CrNiF6 (space group I4/m, no. 87) by r²SCAN+U => formation energy per atom -2.50 eV per atom
TmTi3Bi4 (space group Fmmm) by GGA-PBEsol => density ρ 10.57 g/cm³, DOS(E_F) 0.41 per eV per atom
K2SnF6 (potassium hexafluorostannate) (space group Fm-3m, no. 225), spin-restricted by r²SCAN => density ρ 3.45 g/cm³, atomization energy per atom 4.08 eV per atom
CdGeP2 (cadmium germanium phosphide) (space group P-4m2, no. 115) by r²SCAN => formation energy per atom -0.09 eV per atom [experimental value: CdGeP2 (I-42d): formation enthalpy = -97.2 kJ/mol]
Eu3O4Br (space group Cmcm, no. 63) by GGA-PBE => V/N 17.3 Å3/atom
Ca2LuF7 (space group Aem2) by r²SCAN => net magnetization 0.00 Bohr magnetons per atom
KLaTc2O6 (space group Pmma) by r²SCAN+rVV10 => formation energy per atom -2.38 eV per atom
TlInO2 (space group R-3m) by r²SCAN+rVV10 => bulk modulus B_0 111 GPa